Calculated properties

compound, symmetry, case, method, remark, result
"InGaZnO4 (amorphous, low density, 5.24 g/cm³)", -, "Zn atom (bonded to 4 O; 2.16 Å from the defect) at an O vacancy with one H 4.2 Å away (charge -1; as H on metal; the missing O was bonded to 2 In and 1 Zn; the metals nearest to the vacant site are In at 1.6 Å, In at 1.8 Å, Zn at 2.2 Å, Zn at 2.6 Å and In at 3.4 Å)", LAK on r²SCAN geometries, "such values missed their lab check; a learned potential made the glass; metals trap two of the electrons, and in HSE06 such forms are almost never as stable as charge +1; the sign means little, as η is near 1", zinc-67 quadrupolar coupling C_Q -19.9 MHz
bare a-Al2O3 surface, -, "intact adsorbed acetic acid, at a coverage of 0.90/nm²", r²SCAN on r²SCAN+rVV10 geometries, "one small patch, and a learned potential made the glass; at best metastable, as a reacted form is lower", change in the vacuum energy level from the adsorbate-free to the adsorbate-covered surface -0.86 eV
diffusion of B within the plane of the Σ3 (111)/[1-10] symmetric tilt GB of FCC Ir, -, -, RPBE, the same calculation in r2SCAN missed its lab check, activation energy for migration of interstitial B along [1-10] 1.67 eV; activation energy for migration of interstitial B along [11-2] 1.67 eV
HfO2/Si(001), -, O atom (bonded to 2 Hf at 1.90 to 2.03 Å with an angle of 127°; 4.1 Å from the defect's centre; 2.4 Å into the amorphous HfO2 from the interface) at an O vacancy (charge +1; spin moment 1 μB; 3.2 Å into the amorphous HfO2 from the interface) in a stack, PBEsol ΔSCF on HSE06 geometries, atoms' shifts narrowly missed their lab check; one small model of the interface, "ΔBE(O 1s), final-state component, w.r.t. avg. BE inside defect-free a-HfO2 -0.30 eV"
ZnO, -, "silver atom occupying a zinc lattice site paired with a missing zinc atom, charge -2, spin 1/2, about Cs symmetry, nucleus: Zn with 4 O at 1.89 to 2.00 Å, 2.96 Å from the atom with the most spin, mean of 2 alike", DD-PBE0 on HSE06 geometries, the isotropic part lacks core polarization, ⁶⁷Zn Fermi contact parameter a -3.49 MHz; axial component (A∥ − A_iso)/2 of the ⁶⁷Zn hyperfine tensor 0.42 MHz
"HCOOH over fluorinated c-In2O3(111) (bixbyite, 3.4 F_br per nm²)", -, "molecular adsorbate, areal density 0.56 nm⁻²", rev-vdW-DF2//r²SCAN+rVV10, "not checked against measurements; at best metastable, as a reacted form is lower in r2SCAN+rVV10; a bond of the surface opens", Ead (negative values indicate attraction to the surface) -1.15 eV
pristine GaAs(110), -, "N atom (bonded to 2 C and Zr; one of 2 alike) of intact adsorbed Zr(NMe2)4, at a coverage of 0.74/nm²", r²SCAN on r²SCAN+rVV10 geometries, -, ground-state q_Bader(N) -1.28 e; Bader charge of N with the core hole (hole charge included) -1.20 e; extra electrons in the adsorbate's Bader volumes with the core hole relative to the ground state (overestimate of charge transfer) 0.27; max–min spread in initial-state N 1s chemical shifts among like atoms 0.07 eV
Nb2N, P-31m, "lithium diffusion via vacancies, substitutional on the Nb site, paired with a Nb vacancy, chemical potentials limited by the elemental phases or spontaneous vacancy formation, competing compounds neglected", RPBE on r²SCAN geometries, the same calculation in r2SCAN missed its lab check; diffusion in real samples may be far faster, "Ea for diffusion, equilibrium cv, Nb-rich 5.37 eV; Ea for diffusion, equilibrium cv, N-rich 4.15 eV"
MoO2Br–Br bond-breaking step MoO2Br2* → MoO2Br* + Br* on Si-terminated Mo3Si(110) with 7.4 CH3 nm⁻² preadsorbed, -, simulation cell of 1.35 nm² in the surface plane, harmonic transition-state theory on RPBE//rev-vdW-DF2, "the layer has a lower arrangement that the search missed; the surface itself rearranges; the layer rearranges into a higher form than its reference, and a lower one may exist; may be too fast, as any rise to the separated fragments isn't counted", decadic logarithm of the reactive sticking coefficient at 300 °C in the absence of blocking by the layer -37.4
"decomposition Al(C2H5)I* → AlI* + C2H5* on CuAl(001) in its η2 phase (Al/Cu-terminated, axes b < c < a)", -, -, rev-vdW-DF2, -, "stretched Al-C bond length in the TS geometry (bond breaking) 3.55 Å; absolute value of the transition-state imaginary frequency, frozen slab 53 cm⁻¹; Bader charge on the adsorbate in the transition state (net) -0.93 e; ΔZPE‡ (forward) -0.02 eV"
GaN, P63mc, "Ga-site Y at an a+c mixed threading dislocation (TMD), b = (1/3)⟨11-23⟩, u = [0001], gliding on (1-100), lowest-energy core of those found, linear defect density 1/(10.4 Å)", HSE06 on r²SCAN geometries, the same calculation in r2SCAN missed its lab check in Si; may not be converged with the cell's size; the clean core glided as it trapped holes, "segregation energy to the dislocation with EF at VBM + 1 eV, sign chosen so that positive means attraction 2.27 eV; segregation energy to the dislocation with EF at VBM + 2.79 eV, sign chosen so that positive means attraction 2.27 eV"
BAs (F-43m) with a substitutional selenium concentration of 2.3×10²¹ cm⁻³ (6.25% of the arsenic sublattice), -, "periodically repeated neutral dopants, lattice constants fixed at the undoped r2SCAN values, no SOC", TASK on r²SCAN geometries, not checked against measurements, "change in VBM energy due to doping, with the host atom cores as reference -0.160 eV; remaining spectral weight at the top of the valence band 98 %; fraction of the valence band edge state on selenium 3.1 %; CBM shift upon doping, with host-core alignment -0.181 eV; CBM spectral weight 97 %; proportion of the CBM wavefunction residing on Se 7.1 %"
diamond (C), -, "beryllium-vacancy complex, net charge -2, S = 1 spin state, roughly trigonal (C_3v)", DD-PBE0 on HSE06 geometries, such values missed their lab check; not corrected for spin contamination, spin-spin contribution to the zero-field splitting D 2803 MHz; spin-spin ZFS parameter abs(ESS) 0.00 MHz
OsSi, Pm-3m, "free-standing 0.42 nm thick (111) film, 5 atomic layers, both faces Si-terminated", RPBE on rescaled r²SCAN geometries, not checked against measurements, "formation energy per atom relative to the bulk compound at 0 K (chemical potential of excess atoms taken from silicon in the diamond structure) 0.488 eV atom⁻¹; nominal-area surface energy γ (0 K, excess atoms at the chemical potential of bulk Si in the diamond structure) 1.28 J/m²"
adsorbed Co monomer on Ag(111) stretched biaxially by 1.5%, -, -, DFT (PBEsol), the same calculation in r2SCAN+rVV10 missed its lab check on metal adatoms, adsorption energy relative to the free atom (negative = bound) -2.776 eV
ordered Ga0.125Al0.875N, Cm, "magnesium atom occupying an aluminum lattice site, ordered alloy, Wyckoff position 2a, coordinated by 4 N at an average distance of 1.90 Å", DD-RSH-CAM, -, "nearest-neighbor Mg-N distance (charge state +1) 1.96 Å; Mg off-site displacement, q = +1 0.11 Å"
hafnon (HfSiO4), -, iridium atom occupying a silicon lattice site, HSE06 hybrid DFT, -, emission bandwidth at room temperature for hole capture by a center of charge -1 0.65 eV
Si3H8 adsorbed on the F-precovered Si-terminated C54-TiSi2(111) surface (13.2 F/nm²), -, simulation cell of 1.36 nm² in the surface plane, rev-vdW-DF2, the surface itself rearranges; the layer rearranges into a lower form than its reference; it may split as it lands; the layer has a lower arrangement that the search missed; the search may have missed a lower arrangement of the layer; may include a further rebuilding of the surface; the layer is metastable, longest intra-adsorbate Si-H bond length 1.50 Å; intra-adsorbate Si–Si bond length 2.34 Å
reaction Hf(N(CH3)2)3(NH2)(Cp)* + H* → Hf(N(CH3)2)2(NH2)(Cp)* + HN(CH3)2* on Hf/N-terminated HfN(100), -, -, rev-vdW-DF2, this method missed its lab check; a much lower path may exist, activation energy relative to the separately adsorbed reactants 1.81 eV
WN, Pm-3m, "C trapped at a vacancy of N, C next to 4 W", r2SCAN meta-GGA, -, closest C-W contact 2.05 Å; distance from C to the nearest ideal N lattice site (vacant) 0.00 Å
cubic Y2O3, -, "nitrogen atom occupying an oxygen lattice site paired with a silicon atom occupying an yttrium lattice site, charge 0, C1 symmetry, local vibrational mode: the highest of 4, mainly a stretch of Si-N", PBEsol at r²SCAN's lattice, "its lab check passed, but had no case like this", harmonic vibrational wavenumber 771 cm⁻¹
H elimination from adsorbed cyclo[CH2CH2CH2CH2CH2] to adsorbed cyclo[CH2CH2CH2CH2CH] plus adsorbed H on the Al-terminated Ni2Al3(10-11) surface, -, -, rev-vdW-DF2, not checked against measurements, ΔrE for separately adsorbed species -0.48 eV
CH3CH2I* dissociation to CH2CH2I* + H* on O/Ru(0001) with 9.8 O atoms/nm², -, simulation cell of 1.02 nm² in the surface plane, optB88-vdW//rev-vdW-DF2, "the same calculation in rev-vdW-DF2 missed its lab check on clean surfaces' barriers; the barrier may be too high, as the path starts above the reactants' lowest state", "ETS − EIS, with the adsorbed reactant as initial state 1.38 eV; reverse activation energy relative to the separately adsorbed products 0.55 eV"
2H-MoS2, P63/mmc, Pt on Mo's site, HSE06 hybrid DFT, -, lowest value of q among the stable charge states -1 e
HfZrO4, Pc, "C on O's site next to Ta on Hf's site, polar orthorhombic phase, Hf and Zr in alternate (001) planes, charge 0, spin 1/2, on the O site with 2 Hf and 1 Zr at a mean 2.11 Å, about C1 symmetry, nucleus: Hf with 6 O at 2.05 to 2.25 Å and 1 C at 2.23 Å, 2.23 Å from the atom with the most spin", r²SCAN on HSE06 geometries, hardly checked against measurements for such a metal; this charge is never the stable one; the isotropic part lacks core polarization, A_iso(¹⁷⁷Hf) -15.9 MHz; ¹⁷⁷Hf anisotropic hyperfine parameter b (A∥ = a + 2b) 0.58 MHz
gas-phase protolytic ligand exchange between InF3 and CH3C(O)OH forming In(CH3C(O)O)F2 and HF, -, -, r²SCAN-D4//ωB97X-D3(BJ), -, enthalpy change of the reaction at 298 K -69.9 kJ mol⁻¹
"cleavage by H3PO4 of the Si–N bond of Si(SiH3)2(NH2)–NHSiH3, a silicon-rich silicon nitride cluster, in aqueous medium", -, "with 3 extra explicit water molecules and 1 M etchant, via an associative route", ωB97M-V/SMD//B3LYP-D4, this method missed its lab check, "relative Gibbs energy of the pre-reactive complex (25 °C, separated reactants as zero) 1.5 kJ mol⁻¹; Gibbs free energy at 25 °C of adduct intermediate Int1 referenced to the infinitely separated reactants -17.0 kJ mol⁻¹; G(TS2) − G(separated reactants) for H transfer at 25 °C 0.2 kJ mol⁻¹; Gibbs free energy change from the separated reactants to the second intermediate, an adduct, at 25 °C -26.2 kJ mol⁻¹; G_rel of the product complex (25 °C, reference: infinitely separated reactants) -17.4 kJ mol⁻¹"
β-Ga2O3, C2/m, "beryllium atom occupying a gallium lattice site paired with a carbon atom occupying an oxygen lattice site, charge +1, on the O site with 3 Ga at 1.84 to 1.94 Å and the Ga site with 4 O at 1.84 to 1.87 Å, atom: Be with 2 O at 1.52 to 1.55 Å and 1 C at 1.68 Å, part of the defect", r²SCAN ΔSCF, "such values missed their lab check, which had only other elements; functionals differ on Be's initial-state shifts", "Be 1s BE shift due to initial-state effects, relative to the Be-on-Ga defect at q = -1 0.00 eV; Be 1s XPS shift due to final-state effects (referenced to beryllium substituting for gallium in the -1 charge state) -0.12 eV"
pristine AlN(10-10), -, "Si atom (in Cl4Si2; bonded to 2 Cl and Si, and to N of the surface; one of 2 alike) of reacted Si2Cl6 (split into Cl4Si2 (on Al and N) and 2 × Cl (on Al)), at a coverage of 1.08/nm²", PBEsol ΔSCF on r²SCAN+rVV10 geometries, not checked against measurements; other products may be lower, "BE(Si 2p3/2) − BE(Si 2p3/2, Si bonded to 3 Cl and Si in Si2Cl6 gas) -1.63 eV"
HfO2 on Al2O3 (both amorphous), -, Hf atom (bonded to 6 O at 2.05 to 2.27 Å and 1 F at 2.12 Å; bonded to the added F; 1.5 Å into the amorphous HfO2 from the interface) at an O vacancy with added F (charge +1; 0.1 Å into the amorphous Al2O3 from the interface) in a stack, PBEsol ΔSCF on HSE06 geometries, atoms' shifts narrowly missed their lab check; one small model of the interface; includes a wider rearrangement of the stack; atoms move off their sites; the frozen core made Hf's shifts 21% too large in test molecules, Hf 4f CLS vs. the same atom with the defect absent 0.35 eV; Hf 4f initial-state shift referenced to the same atom without the defect 0.33 eV; final-state term of ΔEB(Hf 4f) relative to the same atom in the defect-free model 0.02 eV
amorphous indium gallium oxide with an atomic In:Ga ratio of 2:1, -, "O atom (bonded to 3 In; to 4 In without the defect; 2.70 Å from the defect) at an O vacancy holding one H (charge -1; as H on metal; the missing O was bonded to 4 In; nearest metals In at 2.0 Å, In at 2.2 Å, In at 2.4 Å, In at 2.6 Å and Ga at 3.4 Å)", r2SCAN meta-GGA, "such values missed their lab check; a learned potential made the glass; it may ionize in a larger cell; metals trap two of the electrons, and in HSE06 such forms are almost never as stable as charge +1; includes a lasting rearrangement of the glass", C_Q (e²qQ/h) of ¹⁷O 4.23 MHz; asymmetry parameter η of the electric field gradient tensor 0.45
non-crystalline In–Ga–Zn oxide with [In]:[Ga]:[Zn] = 3:1:1, -, "O atom (bonded to 2 In and 2 Zn at 1.99 to 2.14 Å), defect-free, melt-quenched sample 7", HSE06 on r²SCAN geometries, "such values missed their lab check; a learned potential made the glass; the sign means little, as η is near 1", C_Q (e²qQ/h) of ¹⁷O -2.57 MHz